Calculated properties

## an adatom of Y on free-standing monolayer 2H-WS2
r2SCAN+rVV10 results
remark: a further charge may be stable
equilibrium charge state at midgap: 1 e

## Co_Mo in free-standing monolayer 2H-MoSe2
dielectric-dependent range-separated hybrid r2SCAN results
equilibrium charge state at midgap: 0.00 e
most positive thermodynamically stable charge: 1 e
lowest thermodynamically stable charge state: -2 e

## Re on W's site in free-standing monolayer 2H-WSe2
r2SCAN+rVV10 results
equilibrium charge state at midgap: 1 e

## substrate-free 1L-MoSi2N4 with one adsorbed Cl atom
HSE06 results
equilibrium charge state at midgap: -1 e
most positive thermodynamically stable charge: 0.00 e
lowest thermodynamically stable charge state: -1 e